With PET-OMat-S+D3(BJ) (machine-learned potential), we obtain for HfTiO4 in No. 113 (ε_biax = -2.4% in the (110) plane, all other strains zero) a strain energy E_s of 26.72 meV/atom and an average in-plane stress (σ_xx + σ_yy)/2 (tensile > 0) of -16.52 GPa.

Calculations on hexagonal LiO in No. 194 (+0.8% axial strain in the [11-20] direction) with GGA-PBEsol yield a strain energy E_s of 0.237 meV/atom and a uniaxial stress (tension positive) of 1.154 GPa.

With PET-MAD-S 1.6 (machine-learned potential), we obtain for Ge5Si in Imm2 (-3% uniaxial strain along [100], other dimensions held) a strain energy E_s of 8.623 meV/atom and a uniaxial stress (tension positive) of -4.258 GPa.

With GGA-PBE, we obtain for MgCdSn2O6 in R3 (-1.5% biaxial strain in the (11-20) plane) a strain energy E_s of 4.273 meV/atom and an average in-plane stress (σ_xx + σ_yy)/2 (tensile > 0) of -3.460 GPa.

With CHGNet 0.3.0+D3(BJ) (machine-learned potential), we obtain for CdI2-type MgI2 in P-3m1 (+2% biaxial strain in the (0001) plane) a strain energy E_s of 2.437 meV/atom and an average in-plane stress (σ_xx + σ_yy)/2 (tensile > 0) of 0.564 GPa.

Calculations on Pb2Zn3P2O2 in No. 139 (-3.6% axial strain in the [100] direction) with PET-OMat-S+D3(BJ) (machine-learned potential) yield a strain energy E_s of 7.539 meV/atom and a uniaxial stress (tension positive) of -4.185 GPa.

Calculations on Cu2CdSnO4 in No. 164 (under +3.6% shear between [1-100] and [11-20]) with MACE-MPA-0 (machine-learned potential) yield a strain energy E_s of 2.171 meV/atom and a shear stress component of 1.291 GPa.

Calculations on rocksalt SnSb (+1.6% equibiaxial strain in (001)) with SevenNet-l3i5 (machine-learned potential) yield a strain energy E_s of 5.239 meV/atom and an average in-plane stress (σ_xx + σ_yy)/2 (tensile > 0) of 1.707 GPa.

Calculations on ZnHgSeTe in No. 25 (+1.5% equibiaxial strain in (001)) with PET-MAD-S 1.6+D3(BJ) (machine-learned potential) yield a strain energy E_s of 1.936 meV/atom and an average in-plane stress (σ_xx + σ_yy)/2 (tensile > 0) of 0.723 GPa.

Calculations on HfWTi2O8 in No. 47 (+0.8% equibiaxial strain in (001)) with PET-OMat-S (machine-learned potential) yield a strain energy E_s of 2.460 meV/atom and an average in-plane stress (σ_xx + σ_yy)/2 (tensile > 0) of 4.120 GPa.

Calculations on MgZn4O5 in No. 8 (+2% equibiaxial strain in (100)) with rigid-ion Morse (force field) yield a strain energy E_s of 4.983 meV/atom and an average in-plane stress (σ_xx + σ_yy)/2 (tensile > 0) of 3.414 GPa.

Calculations on β-tridymite SiO2 (+1.6% equibiaxial strain in (10-10)) with PET-MAD-S 1.6 (machine-learned potential) yield a strain energy E_s of 6.167 meV/atom and an average in-plane stress (σ_xx + σ_yy)/2 (tensile > 0) of 3.653 GPa.

Calculations on 2H-WSe2 (+3% axial strain in the [11-20] direction) with LDA yield a strain energy E_s of 10.30 meV/atom and a uniaxial stress (tension positive) of 5.465 GPa.

With PET-OMat-S (machine-learned potential), we obtain for CoZnO2 in No. 8 (-0.75% equibiaxial strain in (001)) a strain energy E_s of 0.990 meV/atom and an average in-plane stress (σ_xx + σ_yy)/2 (tensile > 0) of -1.719 GPa.

Calculations on Pb2CuWO6 in I4/m (+2% uniaxial strain along [001]) with PET-OMat-S (machine-learned potential) yield a strain energy E_s of 1.304 meV/atom and a uniaxial stress (tension positive) of 1.525 GPa.

Calculations on Ga3AlSb4 in No. 160 (under +2.25% shear between [0001] and [1-100]) with GGA-PBE yield a strain energy E_s of 1.209 meV/atom and a shear stress component of 0.576 GPa.